Computed values

Compound & Symmetry & System & Theory & Remark & Work function [eV] \\
\hline
PdAuAl4 & - & (101) film, about 14 Å thick ({111} on the underlying cubic axes), with Ga for the outermost Al & HISS & - & 4.53 \\
Ca1 Ru1 Sn1 & - & (100) film, thickness: approx. 9 Å, indexing: ordered cell & rev-vdW-DF2 & - & 3.81 \\
CsCuF3 & P4/mbm & (100) surface, 6.4 Å film & LDA & doubtful & 5.87 \\
palladium diselenide & - & (11-20) film, thickness of about 8 Å, with substitution of the outermost Pd by Mo & HISS & - & 5.59 \\